First-principles data

ZrN (zirconium nitride) (Fm$\bar{3}$m), vacancy-assisted Li migration, occupying the Zr lattice site, associated with a missing Zr atom by r2SCAN → Bader charge on Li in the most stable configuration 0.90 e, magnetic moment of Li in the lowest-energy state 0.0 μ_B, defect relaxation volume in the ground state -6.4 Å^3, d$_{min}$(Li-N) in the lowest-energy configuration 2.30 angstrom
one Li atom on free-standing monolayer 1H-MoS2 with a vacancy of one Mo and three of its S neighbours (cut from the upper face), where it lands from above by r2SCAN+rVV10 → Bader charge on the Li atom 0.91 e, Hirshfeld spin moment of Li 0.01 μ_B, total magnetisation 1 μ_B, r$_{min}$(Li–S) 2.38 angstrom, r$_{min}$(Li–Mo) 2.89 angstrom
Al3Sc (Pm-3m), Li on Al's site by r2SCAN → Bader charge on Li 0.83 e, atomic magnetic moment of lithium 0.0 μ_B, Ω$_{rel}$ 2.1 Å^3, shortest lithium-aluminum distance 2.86 angstrom, shortest lithium-scandium distance 2.93 angstrom
an extra Li atom in amorphous InGaZnO4, charge +1, mean over cells' lowest sites by r2SCAN (remark: a learned potential made the glass) → Bader charge on the Li atom 0.90 e, total magnetisation 0 μ_B
Li (single atom) / free-standing pristine 1L 1H-NbS$_{2}$, at the site where it adsorbs by rev-vdW-DF2 → Bader charge on the Li atom 0.90 e, Hirshfeld spin moment of Li 0.00 μ_B, total magnetisation 0 μ_B, r$_{min}$(Li–S) 2.41 angstrom, r$_{min}$(Li–Nb) 3.06 angstrom
an extra Li atom in phosphosilicate glass with one P to eight Si, charge +1, mean over cells by r2SCAN (remark: the glass is a bond-switching model) → Bader charge of Li at the start of migration 0.93 e, N↑ − N↓ in the initial state of migration 0 μ_B, shortest interatomic distance to Li in the initial state of migration 1.82 angstrom, host strain energy at the start of the migration path 0.43 eV
Li atom dissolved interstitially in amorphous CaMgSi$_{2}$O$_{6}$, defect charge +1, ensemble average over cells by r2SCAN (remark: a learned potential made the glass) → Bader charge of Li at the start of migration 0.91 e, N↑ − N↓ in the initial state of migration 0 μ_B, shortest interatomic distance to Li in the initial state of migration 1.95 angstrom, host strain energy at the start of the migration path 0.92 eV
Ru (P6$_{3}$/mmc), Li at a substitutional site by r2SCAN → Bader charge on Li 0.83 e, atomic magnetic moment of lithium 0.0 μ_B, Ω$_{rel}$ -1.3 Å^3, shortest lithium-ruthenium distance 2.65 angstrom